With r²SCAN+rVV10, we obtain for CsGa3Sb4 in C222 a volume of 32.5 Å^3/atom.
With DFT (PBEsol), we obtain for U2Mo2C3 in C2/m a volume of 13.2 Å^3/atom.